First-principles data

LDA run on parallel bilayer van der Waals heterostructure of PtSe2 on SnS2 undergoing interlayer sliding from AbC AbC to AbC BcA, sites lettered from the bottom, anions in capitals, strained to a common lattice (remark: not checked against measurements) finished: peak interlayer shear stress (out of AbC AbC stacking) = 754 MPa